Simulation summary

Q: What does transition-state theory on HSE06-D3(BJ)//r2SCAN+rVV10 give for the reaction N-H* + RuCpEt(CO)2 → N-Ru(C5H5)(CO)2* + C2H6 (RuCpEt(CO)2 = dicarbonyl(cyclopentadienyl)(ethyl)ruthenium) on a-Si₃N₄ surface bearing 4.3 NH₂ groups and 4.3 NH groups per nm² (1.16 nm² surface unit cell, gas-phase pressure of 10 Pa) (remark: r2SCAN+rVV10 missed its lab check on sticking probabilities; its edge-sharing tetrahedra may be unusually reactive; one patch of a glass that a learned potential made; the slab has a lower form; with estimated vibrations)?
A: The log10 of the rate constant of the reaction from the adsorbed state in s⁻¹ (250 °C) is -10.5.

Task: estimate the transition-state theory on optB88-vdW//r2SCAN+rVV10 result for the reaction O-[C3H9Si]* + Ru(dmpd)2 → O-Ru(dmpd)* + [C3H9Si]dmpd (Ru(dmpd)2 = bis(2,4-dimethylpentadienyl)ruthenium) at a full inhibitor layer of (dimethylamino)trimethylsilane (bound by SiMe3(NMe2) + H* → SiC3H9* + C2H7N; 0.7 per nm²) on methylated a-SiO₂ (SiOCH model) with 2.8 Si-CH₃ and 1.4 OH per nm² (1.45 nm² surface unit cell, gas-phase pressure of 10 Pa) (remark: not checked against measurements; from a constrained structure, not a true saddle; one patch of a glass that a learned potential made; the slab may have a lower form; with estimated vibrations).
Answer: log10 of the rate constant of the reaction from the adsorbed state in s⁻¹ (250 °C) -13.9